DFT results

compound	space group	system	functional	remark	result
Ir8Rh2Co (001) surface	C2/m	11.6 Å film	BLYP	-	density of states within about 0.2 eV of the Fermi level 1.351 states/eV per atom; spin polarisation near the Fermi level 2.98 %; largest spin moment on one atom 1.245 μB
CaMnSb2 (100) surface	P4/nmm	6.4 Å film	PBEsol+SOC	not the ground state	density of states within about 0.2 eV of the Fermi level 0.559 states/eV per atom; largest spin moment on one atom 2.387 μB; largest orbital moment on one atom, in size 0.031 μB
η-Ti3N2 (11-20) surface	-	4.5 Å film	DFT (PBEsol)	-	density of states within about 0.2 eV of the Fermi level 0.638 states/eV per atom
Sc3Au2Cu (101) surface	P4/mmm	12.6 Å film	HSE06 hybrid DFT	-	density of states within about 0.2 eV of the Fermi level 0.429 states/eV per atom
Ti2PtSi2 (100) surface	P4/mbm	12.4 Å film	r2SCAN+SOC	-	density of states within about 0.2 eV of the Fermi level 0.666 states/eV per atom
ScPd3Au3	R-3	(10-11) surface, 11.8 Å film	HSE06 hybrid DFT	-	density of states within about 0.2 eV of the Fermi level 0.295 states/eV per atom
YCuPb	P63mc	-	DFT (PBEsol)	-	density of states within about 0.2 eV of the Fermi level 0.167 states/eV per atom
CoCu4	-	thin (0001)-oriented layer, about 10 Å thick ({111} on the underlying cubic axes), with Ag for the outermost Cu	DFT (PBEsol)	-	density of states within about 0.2 eV of the Fermi level 0.552 states/eV per atom; spin polarisation near the Fermi level -41.99 %; largest spin moment on one atom 1.543 μB
Ba2Cu3BiO6 (101) surface	P4/mmm	3.7 Å film	r2SCAN+rVV10	-	density of states within about 0.2 eV of the Fermi level 1.180 states/eV per atom
ZrRhPdAl (100) surface	I-4m2	4.1 Å film	SCAN+rVV10	-	density of states within about 0.2 eV of the Fermi level 0.575 states/eV per atom
Pd2B (010) surface	Pnnm	5.1 Å film	DFT (PBEsol)	doubtful	density of states within about 0.2 eV of the Fermi level 0.479 states/eV per atom
RhSn2 (101) surface	I4/mcm	10.6 Å film	HISS	-	density of states within about 0.2 eV of the Fermi level 0.434 states/eV per atom